First-principles data

near-interface N_O in an a-Al2O3/a-InGaZn4O7 stack (at a depth of 0.0 Å in amorphous Al2O3 from interface 1, with 2 Al and 2 Zn nearest neighbors) was studied in r²SCAN (remark: one site in one model; the glass itself may hold the carrier; not converged with the cell's size; the same calculation in HSE06 missed its lab check), where its (+1/-1) charge transition level above the VBM of amorphous InGaZn4O7 equals 0.68 eV.